First-principles data

At the SevenNet-l3i5 (machine-learned potential) level, a neutral vacant hafnium site (Va_Hf) (next to 4 Hf and 12 Zn) in Hf3 Sc1 Zn8 (P3m1, trigonal) (36-atom cell, from the pure elements) shows a formation energy of 1.78 eV.
According to DFT-PBEsol, a neutral vacant silicon site (Va_Si) (5-fold site) in Pd4 Si3 Y2 Zn1 (P-4m2, tetragonal) (30-atom cell, from the pure elements) has a formation energy of 1.80 eV.
At the DFT-PBEsol level, a neutral copper-on-niobium antisite defect (Cu_Nb) in Co3 Cu1 Nb2 (R-3m, rhombohedral) (24-atom cell, from the pure elements) (remark: doubtful: the cells may be in different spin or electronic states, so their differences needn't come from the stated change) shows a formation energy of 0.63 eV.
According to DFT-PBEsol, neutral interstitial helium (He_i) in Ge3 Hf1 La1 (P6_3/mmc, hexagonal) (30-atom cell, from the pure elements) has a formation energy of 2.26 eV.
According to DFT-r2SCAN, a neutral Cu vacancy in Cu2ZnSnSeTe3 (Cm) (32-atom cell, from the pure elements) has a formation energy of 0.42 eV.
At the rVV10 level, a neutral vacant nitrogen site (Va_N) in N2 Ni1 S2 (C2/m, monoclinic) (35-atom cell, from the pure elements) shows a formation energy of 2.60 eV.
At the vdW-DF-cx level, neutral interstitial boron (B_i) in Ru1 Y8 (P-62m, hexagonal) (27-atom cell, Y-rich) (remark: doubtful: it includes the strain energy of another functional's geometry) shows a formation energy of 0.06 eV.
According to DFT (LDA), a neutral arsenic interstitial (As_i) in As10 Te3 (R-3m, rhombohedral) (52-atom cell, As-rich) (remark: doubtful: it includes the strain energy of another functional's geometry) has a formation energy of 1.49 eV.